{"formula": "Ba5Nb4O15", "sg": "P-3m1", "lab value": "band gap = 3.85 eV (layered perovskite)", "xc": "r2SCANh", "calculated E_gap [eV]": 4.0}
{"formula": "chalcopyrite CdSnP2", "sg": "I-42d", "lab value": "band gap = 1.17 eV (chalcopyrite, direct, lowest interband transition A)", "xc": "HSE06", "calculated E_gap [eV]": 1.1}
{"formula": "Y3IrO6", "sg": "R-3", "xc": "HSE06", "calculated E_gap [eV]": 3.9}
{"formula": "CsLaZnTe3", "sg": "Cmcm", "lab value": "band gap = 2.12 eV (orthorhombic, approximate)", "xc": "G0W0 with spin-orbit coupling", "calculated E_gap [eV]": 2.5}
{"formula": "Bi3InS6", "sg": "R3m", "xc": "HSE06+D3", "calculated E_gap [eV]": 1.3}
{"formula": "C-type Pm2O3", "case": "start: HSE06", "xc": "GW (G0W0@HSE06)", "remark": "4f levels left out", "calculated E_gap [eV]": 6.1}
{"formula": "Li2SnSe3", "sg": "Cc", "xc": "r2SCAN", "calculated E_gap [eV]": 1.7}
{"formula": "ordered MoAs1.5P0.5", "sg": "Cm", "xc": "PBEsol", "calculated E_gap [eV]": 0.0}
{"formula": "BaY2O4", "sg": "Pnma", "xc": "HSE06", "calculated E_gap [eV]": 4.8}
{"formula": "Sr4(CN2)N2", "sg": "Pnma", "xc": "HSE06", "calculated E_gap [eV]": 2.2}
{"formula": "Pr4Cu2O7", "sg": "C2/m", "xc": "HSE06", "remark": "4f levels left out", "calculated E_gap [eV]": 3.2}
{"formula": "Li2MgH4", "sg": "Pbam", "xc": "HSE06", "calculated E_gap [eV]": 4.6}
{"formula": "ZrMoO5", "sg": "C2/c", "xc": "r2SCANh", "calculated E_gap [eV]": 3.4}
{"formula": "NdScBr3", "sg": "C2/m", "xc": "DD-r2SCANH", "remark": "4f levels left out", "calculated E_gap [eV]": 1.2}
{"formula": "Aurivillius-phase Bi2W2O9", "sg": "Pbcn", "lab value": "Bi2W2O9 (aurivillius-like): band gap = 3.0 eV", "xc": "HSE06", "calculated E_gap [eV]": 3.6}
{"formula": "SiSe", "sg": "Pnma", "xc": "HSE06 with spin-orbit coupling", "calculated E_gap [eV]": 0.4}